Computed values

BiS₂(110) [C2/m] deposited on MoS₂(0001) [R3m] by r²SCAN+rVV10 with HSE06 band edges (remark: this method missed its lab check) → conduction band offset E_c(film) − E_c(substrate) 0.19 eV
Mg₂GeO₄ (space group #62), magnesium on the germanium site, at the chemical potential limit most favorable to the defect by r²SCAN with HSE06 band edges (remark: further charges may be stable) → formation energy for E_F in the middle of the band gap 3.56 eV
VCrNiIr (space group #47) by r²SCAN + SOC → orbital moment μ_L of Ir for b-axis magnetisation 0.012 μB
a-Zr₁₈.₁₈Al₁₈.₁₈O₆₃.₆₄ (at.%), chromium atom occupying an aluminum site, mean across sites by DFT-HSE06 (remark: this method failed its lab check; a learned potential made the glass; the carrier often lies away from the defect) → transition level ε(3+/2+) measured from the VBM 0.85 eV, transition level ε(3+/2+) measured down from the CBM 4.42 eV, transition level ε(3+/+) measured from the VBM 0.91 eV, transition level ε(3+/+) measured down from the CBM 4.36 eV
Ba₃P₄(100) [Fdd2] with a TaN(100) [Fm-3m] overlayer by r²SCAN+rVV10 → interface dipole potential step ΔV 0.30 eV
Pd₂₀Sb₇ (space group #148) by DFT-r2SCAN → width of the hyperbolic frequency range 0.00 eV
wurtzite AgI, r2SCAN+rVV10 optimized structure by evGW0 → calculated smallest valence-to-conduction band separation at the same k-point 3.37 eV [experiment: band gap = 2.8 eV (wurtzite, 300 K)]
MgNb2O6 (space group Pbcn), W on Nb's site, in the growth that favours it most by r²SCAN with HSE06 band edges (remark: further charges may be stable) → E_f(q = +1, E_F = E_VBM) -3.55 eV, E_f(q = 0, E_F = E_VBM) 0.59 eV, E_f(q = -1, E_F = E_VBM) 5.38 eV, E_f(q = -3, E_F = E_VBM) 14.99 eV
TaMn₄Rh (space group #216) by DFT-r2SCAN → paramagnetic Curie temperature θ_p -2060 K
TaFe₂Ni₉ (space group #123) by r²SCAN + SOC → iron orbital moment m_orb for S ∥ c 0.056 μB, m_L(Fe) with spins along the a direction 0.056 μB
Ca₃IrAg₂ (space group #65), recoil-free γ-ray resonance absorption by iridium-193 by DFT-r2SCAN → quadrupole splitting (QS) at the Ir site 0.29 mm/s
Bi₄GeSe₇ (space group #164), n-type conduction by HSE06 + SOC → absolute Seebeck coefficient S(T = 900 K) at doping level N = 1e+18 cm⁻³ -82 μV/K